Calculated properties

BaZnAsF [P4/nmm, #129] / LDA (remark: doubtful: it includes the strain energy of another functional's geometry) / formation energy: -1.97 eV atom⁻¹
Mn2V2O7 [C2/m] / r²SCAN (remark: doubtful: it includes the strain energy of another functional's geometry) / formation energy: -2.42 eV atom⁻¹